First-principles data

crystal & space group & case & method & remark & highest Γ-point phonon frequency [1/cm] \\
\hline
Nb$_{2}$Si$_{4}$TiW & Pmm2 & - & MACE-MPA-0 (machine-learned potential) & doubtful: it relaxed to a cell whose proportions differ from the given one's by over 8%; without LO-TO splitting & 347 \\
AlGaMg & I4mm & - & HSE12s & without LO-TO splitting & 255 \\
BBiCa$_{3}$O$_{3}$ & P6$_{3}$/mmc & at the lattice parameters of Ca$_{3}$BSbO$_{3}$ & r2SCAN+D4 & without LO-TO splitting & 1282 \\
CaMg2Sb2O8 & P-3 & - & DFT-PBEsol & without LO-TO splitting & 907 \\